{"compound": "cyclo[C(CH2CH3)CH2CH2CH2CH2]_ads → cyclo[C(CH2CH3)CH2CH2CH2CH]_ads + H_ads at the rhodium (211) surface", "method": "rev-vdW-DF2", "remark": "this method missed its lab check", "activation barrier from the adsorbed reactant [eV]": 0.05}